DFT results

r2SCAN+rVV10 predicts that SnSrSe2 (R-3m) has an effective mass of electrons of 0.27 mₑ.

DFT (r2SCAN) gives IrNi2Sc3 (P-3m1) a per-atom electron population of the occupied Sc(3d) states of 1.9, a barycentre of the filled part of the Sc 3d band referenced to the Fermi energy of -2.48 eV, a per-atom electron population of the occupied Ni(3d) states of 8.9, a barycentre of the filled part of the Ni 3d band referenced to the Fermi energy of -2.04 eV, a per-atom electron population of the occupied Ir(5d) states of 8.1 and a barycentre of the filled part of the Ir 5d band referenced to the Fermi energy of -3.14 eV.

DFT (r2SCAN) gives Zr2NiSe4 (Cm) a 3d-projected local density of states at the Fermi level per eV per nickel atom of 0.058, a 4d-projected local density of states at the Fermi level per eV per zirconium atom of 0.066 and a 4p-projected local density of states at the Fermi level per eV per selenium atom of 0.012.

DFT (r2SCAN) predicts that HfCrAl5 (P4/mmm) has an interband part of Im ε(ω) at a photon energy of 3 eV of 17 and an interband part of Im ε(ω) at a photon energy of 5 eV of 11.